{"formula": "regular Si-Si bond with added NH near the interface of SiO2 on relaxed Si0.25Ge0.75(001)", "case": "distance from interface 2 into the Si₀.₂₅Ge₀.₇₅: 0.7 Å", "xc": "hybrid DFT (HSE06)", "remark": "one site in one model; shallow levels aren't counted; a lower structure may be missing", "stable charge from the valence band maximum to the conduction band minimum of Si₀.₂₅Ge₀.₇₅ [e]": 0.00}